crystal & symmetry & case & method & remark & result \\
\hline
cubic titanium manganese rhodium germanide (TiMnRhGe) & F-43m & (001)-plane biaxial strain: +0.8% & DFT (PBEsol) & doubtful: the gap is so narrow that the bands may be crossed or inverted & theoretical smallest direct gap 0.117 eV \\
hexagonal InSn intermetallic & P-6m2 & - & HSE06 hybrid DFT & - & volume 27.1 Å³ per atom \\
Nb4InGaC2 & P-6m2 & - & MACE-MPA-0 (machine-learned potential) & - & volume 15.5 Å³ per atom \\
MgSc2O4 & Fd-3m & - & r2SCAN meta-GGA & - & volume 11.9 Å³ per atom \\
SrYAgS2Se & Cmcm & - & HSE06 hybrid DFT & - & theoretical smallest direct gap 2.553 eV \\
In2GaTe2Se & P-3m1 & - & optPBE-vdW & - & formation energy -0.33 eV per atom \\
trigonal MgLaAg2Zn2 intermetallic & P-3m1 & - & DFT (PBEsol) & - & density of states within about 0.2 eV of the Fermi level 0.670 states/eV per atom; shear modulus (Hill average) 11.15 GPa; Young's modulus (Hill average) 31.78 GPa; elastic constant C11 127.8 GPa; elastic constant C12 63.23 GPa; elastic constant C13 47.03 GPa \\
orthorhombic chromium molybdenum silicide (Cr2MoSi) & Ama2 & - & HSE06 hybrid DFT & - & theoretical band gap 0.00 eV \\
MnFeInGa & Pmmm & -3% biaxial strain in the (010) plane & r2SCAN meta-GGA & - & lattice constant a 3.786 Å; lattice constant b 3.842 Å; lattice constant c 4.103 Å; density 8.216 g/cm³; mean distance to the nearest neighbour 2.697 Å; shortest distance from In to its first shell of neighbours 2.697 Å \\
tetragonal ordered Rb2S0.5Se0.5 & P4/mmm & (001)-plane biaxial strain: -1% & r2SCAN meta-GGA & without LO-TO splitting & highest zone-center phonon 163 cm⁻¹ \\
rhombohedral Ag6TeSe6 & R-3m & - & r2SCAN meta-GGA & without LO-TO splitting & highest zone-center phonon 205 cm⁻¹ \\
orthorhombic WNi2 intermetallic & Immm & using the WPt2 cell parameters & WC & - & density of states within about 0.2 eV of the Fermi level 0.817 states/eV per atom; mean Fermi velocity 3.367 10⁵ m/s \\
NbCo2Cu & Fm-3m & -1.5% biaxial strain in the (001) plane & r2SCAN meta-GGA & - & density 9.380 g/cm³; mean distance to the nearest neighbour 2.509 Å; shortest distance from Nb to its first shell of neighbours 2.509 Å; longest distance from Nb to its first shell of neighbours 2.509 Å; strain normal to the (001) plane 2.747 % \\
tetragonal ordered Mg0.5Cd0.5S & I-42d & - & r2SCAN meta-GGA & - & theoretical band gap 2.71 eV \\
rhombohedral rubidium tantalum oxide (RbTaO3) & R-3 & - & revTPSS & - & hole mass (harmonic mean over directions) 1.710 m_e \\
KNaLi2Se2 & P4mm & - & DD-r²SCANH & - & theoretical band gap 4.07 eV \\
orthorhombic cesium copper cadmium sulfide (CsCuCdS2) & Cmme & using the CsCuCdSe2 cell parameters & HSE06 hybrid DFT & - & theoretical smallest direct gap 3.134 eV \\
LaPd2Al & R-3m & - & DFT (PBEsol) & - & elastic Debye temperature 252.2 K \\
Rb3KSe2 & P-4m2 & - & PET-MAD-S 1.6 (machine-learned potential) & - & lowest optical phonon at the zone centre (negative if imaginary) 53.95 cm⁻¹ \\
orthorhombic NaCaClBr2 & Cmcm & - & DFT (PBEsol) & - & mean electronic relative permittivity 3.175; long-wavelength refractive index (mean over directions) 1.782 \\
hexagonal HfSiC2 & P63mc & - & DFT-LDA & - & volume 12.7 Å³ per atom \\
BiAlO3 & Cm & - & HSE06 hybrid DFT & - & mean distance from the Al site to its 5 nearest neighbours 1.865 Å \\
monoclinic sodium strontium lanthanum selenide (NaSr2LaSe4) & P2/m & (001)-plane biaxial strain: -0.5% & M06-SX & - & theoretical smallest direct gap 2.465 eV \\
Fr2MgZnI6 & P-3m1 & - & WC & - & theoretical smallest direct gap 2.089 eV \\